Simulation summary

We ran r²SCAN+rVV10 on Mg2InPSe2 [P63mc] and found that its mean atomic volume is 26.0 Å^3/atom. When B4AsP3 [Pmn2_1, orthorhombic] is calculated with r²SCAN+rVV10, the mean atomic volume is 12.1 Å^3/atom. We ran r²SCAN+U+rVV10 on Cu7Al2O10 [P-1, triclinic] and found that its mean atomic volume is 10.0 Å^3/atom. We ran r2SCAN on Sc9Sb3N8 [P3m1] and found that its mean atomic volume is 15.8 Å^3/atom.